First-principles data

We ran vdW-DF3-opt1 on Ca3Al in P4/mmm (on the lattice of Ca3Mg) and found that its mean carrier speed at the Fermi energy is 2.328 10⁵ m/s. We ran hybrid DFT (HSE06) on trigonal Au1 Ba2 Zn1 in P3m1, no. 156 (remark: doubtful) and found that its mean carrier speed at the Fermi energy is 2.875 10⁵ m/s. We ran WC on cubic Ag3 Pt1 in Pm3̄m, no. 221 (at 4 GPa) and found that its mean carrier speed at the Fermi energy is 8.222 10⁵ m/s. When orthorhombic Pt1 W1 in Pmma, no. 51 is calculated with TM, the mean carrier speed at the Fermi energy is 4.025 10⁵ m/s. We ran r2SCAN+rVV10 on tetragonal Ag2 In1 Ni1 in I4/mmm, no. 139 (on the lattice of AuAg2In) (remark: doubtful) and found that its mean carrier speed at the Fermi energy is 7.819 10⁵ m/s. When Ca2CuIn in P4/mmm (on the lattice of Ca2AgIn) is calculated with hybrid DFT (HSE06) (remark: doubtful), the mean carrier speed at the Fermi energy is 4.846 10⁵ m/s. We ran rSCAN on tetragonal Cu1 Pt3 in I4/mmm, no. 139 (remark: doubtful) and found that its mean carrier speed at the Fermi energy is 2.676 10⁵ m/s. We ran r2SCAN+SOC on monoclinic Al1 Ga1 Hg2 in C2/m, no. 12 (remark: doubtful) and found that its mean carrier speed at the Fermi energy is 11.61 10⁵ m/s. When cubic Fe3 Ge1 in Fm3̄m, no. 225 is calculated with DFT (r2SCAN), the mean carrier speed at the Fermi energy is 3.585 10⁵ m/s and the spin polarization near EF is -52.28 %. When tetragonal Ga2 Ge1 Li1 in P4/mmm, no. 123 is calculated with DFT (r2SCAN) (remark: doubtful), the mean carrier speed at the Fermi energy is 13.14 10⁵ m/s. When tetragonal Ba3 Ca1 in P4/mmm, no. 123 (on the lattice of Ba3Sr) is calculated with DFT (r2SCAN), the mean carrier speed at the Fermi energy is 1.919 10⁵ m/s, the polarization-averaged intraband plasma energy is 1.811 eV, the basal-plane Drude plasma energy ħω_p is 1.829 eV, the ωp ∥ c is 1.774 eV, the product of resistivity and electron mean free path, averaged over directions is 36.35 10⁻¹⁶ Ω m² and the in-plane ρ0 × λ (⊥ c) is 34.83 10⁻¹⁶ Ω m². When CuAg2Sn in I4/mmm is calculated with optB88-vdW (remark: doubtful), the mean carrier speed at the Fermi energy is 9.661 10⁵ m/s. We ran LAK on orthorhombic N1 Ru2 Zr1 in Cmmm, no. 65 (remark: doubtful) and found that its mean carrier speed at the Fermi energy is 3.647 10⁵ m/s. We ran HISS on tetragonal Ag1 Ba1 Sr1 in I4mm, no. 107 (remark: doubtful) and found that its mean carrier speed at the Fermi energy is 3.972 10⁵ m/s. We ran DFT (r2SCAN) on hexagonal Mg1 Sn1 in P6̄m2, no. 187 (on the lattice of InSn) (remark: doubtful) and found that its mean carrier speed at the Fermi energy is 12.81 10⁵ m/s. When Ag2SiSn in P4/mmm is calculated with SCAN+rVV10 (remark: doubtful), the mean carrier speed at the Fermi energy is 11.52 10⁵ m/s. When cubic Ag1 Sn2 in Fm3̄m, no. 225 (-1.6% biaxial strain in the (111) plane) is calculated with hybrid DFT (HSE06) (remark: doubtful), the mean carrier speed at the Fermi energy is 11.62 10⁵ m/s and the elastic strain energy is -3.577 meV atom⁻¹. We ran hybrid DFT (HSE06) on orthorhombic Ag1 La2 Mg1 in Amm2, no. 38 and found that its mean carrier speed at the Fermi energy is 2.878 10⁵ m/s, its shear modulus (VRH average) is 15.51 GPa, its Young's modulus (Voigt–Reuss–Hill average) is 40.40 GPa, its polycrystalline Poisson's ratio ν (Hill average) is 0.302, its longitudinal wave velocity of the polycrystalline aggregate is 3.101 km s⁻¹ and its transverse elastic wave velocity in the polycrystal is 1.652 km s⁻¹. We ran DFT (LDA) on orthorhombic Cu1 Sb2 Sn1 in Cmmm, no. 65 (remark: doubtful) and found that its mean carrier speed at the Fermi energy is 9.027 10⁵ m/s. When tetragonal Mg1 Sc1 Si2 in P4/mmm, no. 123 (on the lattice of MgScGe2) is calculated with MS-B86bl (remark: doubtful), the mean carrier speed at the Fermi energy is 6.439 10⁵ m/s. We ran SCAN on hexagonal Ni1 Sn1 in P6₃/mmc, no. 194 (on the lattice of IrSn) (remark: doubtful) and found that its mean carrier speed at the Fermi energy is 6.228 10⁵ m/s. When tetragonal Ag1 Pd1 Y2 in P4/mmm, no. 123 (+1% biaxial strain in the (110) plane) is calculated with DFT-PBEsol (remark: doubtful), the mean carrier speed at the Fermi energy is 4.665 10⁵ m/s. When α-nickel sulphide in P6₃/mmc, no. 194 is calculated with HSEsol (remark: doubtful), the mean carrier speed at the Fermi energy is 4.291 10⁵ m/s. We ran hybrid DFT (HSE06) on cubic Nb3 Zn1 in Pm3̄m, no. 221 (remark: doubtful) and found that its mean carrier speed at the Fermi energy is 3.837 10⁵ m/s.